Simulation summary

Within HSE06 hybrid DFT, BeP2 in I-42d is found to have a theoretical E<sub>g</sub> of 1.79 eV.
The (310) surface plane of Cu<sub>9</sub>Zn<sub>2</sub>Si<sub>2</sub> in #217 was studied in r2SCAN meta-GGA, where its surface energy per unit area equals 1.53 J/m².